Q: What does r²SCAN give for a free-standing wire, 0.81 nm across and running along [111], of RuAl (ruthenium aluminide) (Pm-3m, cubic) (modeled as a periodic Al$_{10}$Ru$_{10}$ cell of 20 atoms) (remark: magnetic here, unlike the bulk, perhaps spuriously; functionals differ widely on its moments; another spin state competes)?
A: The largest local magnetic moment on any atom is 0.58 μB, the lowest signed atom-resolved magnetic moment (positive along the largest moment) is -0.57 μB and the net total of the atom-resolved magnetic moments (20-atom cell) is 0.51 μB.

Q: What does HSE06 ΔSCF on r²SCAN+rVV10 geometries give for an O atom (in C6H19BHfN3O2; bonded to H and B; accepting an H bond from O) of the adsorbed product of the step B-O-H* + Hf(NMe2)4 → B-O-Hf(NMe2)3* + HNMe2 (earlier: BCl3 binds at O-H and loses Cl as HCl, then H2O replaces the grafted group's Cl with OH, releasing HCl (twice)) on (101)-oriented α-cristobalite SiO$_2$ with a single-silanol surface concentration of 4.9 × 10¹⁴ cm⁻² (areal coverage of 0.61 per square nanometer) (remark: its lab check passed, but had no case like this; the product may have lower forms)?
A: The BE(O 1s) relative to E$_{vac}$ of the surface prior to adsorption (single-line experimental calibration) is 538.84 eV and the O 1s binding energy shift relative to the substrate peak is 0.88 eV.